Formula & Space group & System & Method & Remark & Result & measured \\
\hline
H₂Al₂SO₃ & - & neutral Al vacancy defect (4-fold site) in a sheet, periodic cell with 32 atoms & DFT-PBEsol & - & net μ_spin per cell 1 μ_B; largest atomic spin magnetic moment 0.072 μ_B & - \\
YAlSc4In2N8 & C2/m & - & WC & doubtful: it includes the strain energy of another functional's geometry & enthalpy of mixing ΔH_mix from the P2/m end members YSc₂InN₄ and AlSc₂InN₄ 28.33 meV/atom & - \\
GaN & R3̄m & - & PBE+D3(BJ) & - & calculated band-gap energy 0.83 eV & GaN (2H, P63mc): band gap 3.39 eV (300 K) \\
alpha-Zr & P63/mmc & neutral H interstitial, 36-atom cell, from the pure elements & DFT (LDA) & doubtful: it includes the strain energy of another functional's geometry & E_form -0.77 eV & - \\
BeZnSe₂(110) surface & I4̄2d & thickness t = 9.7 Å & SCAN & - & calculated band-gap energy 2.91 eV & - \\
Pt₂Si₃ & P6₃/mmc & - & DFT-PBE & - & near-Fermi-level density of states (DOS, window half-width ≈ 0.4 eV) 0.304 states/eV per atom & - \\
Zr2CSi & Pmc21 & neutral Si interstitial, 32-atom cell, from the pure elements & DFT-PBEsol & - & E_form 1.99 eV & - \\
wurtzite CdS(112̄0) surface & P6₃mc & thickness t = 4.2 Å & MACE-MPA-0 (machine-learned potential) & - & surface energy per unit area 0.24 J m⁻² & - \\
Hf2Ti6CN7 & I4/mmm & neutral N vacancy (site 1 of 3), 32-atom cell, from the pure elements & DFT-PBEsol & - & E_form 3.30 eV & - \\
rhombohedral Bi₂Se₃ & R3̄m & As on the Se site (3-fold site), 4.76% As doping & DFT-HSE06 & - & calculated widest band gap in the vicinity of the Fermi level 0.392 eV; calculated gap between the highest occupied and lowest unoccupied levels 0.000 eV & undoped Bi2Se3 (tetradymite type, R-3m): band gap 0.28 eV \\
ordered Hf₀.₅Zr₀.₅NbO₄ & Pm & neutral O vacancy defect (next to 2 Nb and 1 Zr), 24-atom supercell, elemental reference states & DFT-PBEsol & - & E_form 5.08 eV & - \\
CdZnSeTe & R3m & neutral Zn-on-Te antisite, 28-atom cell & PBE+D4 & doubtful: the moment doesn't fit the electron count, so bands are partly filled on this k-mesh & net μ_spin per cell 1.121 μ_B; largest atomic spin magnetic moment 0.102 μ_B & - \\